First-principles data

Crystal & Case & Method & Remark & Result \\
\hline
N vacancy near the SiO$_2$/Al$_{0.25}$Ga$_{0.75}$N interface, polar faces of Al$_{0.25}$Ga$_{0.75}$N & 3.9 Å into the Al0.25Ga0.75N from interface 1, the metal face, (0001), of Al0.25Ga0.75N against SiO2, total charge +2, reaction: H in the N vacancy → the vacancy + H on a nearby anion & DFT-HSE06 & one path at one site in one model; the products have a lower arrangement; not checked against measurements & reverse barrier 1.00 eV; reaction energy 1.11 eV \\
otherwise bare Si(001)-(2×1) & reaction CH2* → CH* + H* (decomposition of an adsorbed fragment; the group's H moves to a surface Si atom that is two bonds from its site) bridging the two atoms of one dimer (Si and Si), 2.36 nm² cell & HSE06-D3(BJ)//r2SCAN+rVV10 & r2SCAN+rVV10 missed its lab check on barriers & reverse barrier 1.59 eV \\
regular Hf-O bond near the interface of HfO2/nitrided SiO2 on Si(001) & 1.1 Å into the amorphous SiO2 from interface 2, the first interface of SiO2 with HfO2, total charge 0, reaction: Hf-O + HF → Hf-F + H-O & RPBE & one path at one site in one model; may include a change elsewhere in the stack; the end is hardly a minimum; no saddle lies above both ends; not checked against measurements & reverse barrier 0.00 eV \\
a Si dangling bond (backed by three O) near the interface of nitrided SiO2 on Si0.75Ge0.25(110) strained to Si & 6.1 Å into the amorphous SiO2 from interface 1, total charge 0, reaction: Si• + H2O → Si-OH + H & LC-ωPBE & one path at one site in one model; the bonds that change differ from those named; only one step of a longer route, starting from an intermediate; the products have a lower arrangement; not checked against measurements & reverse barrier 1.16 eV \\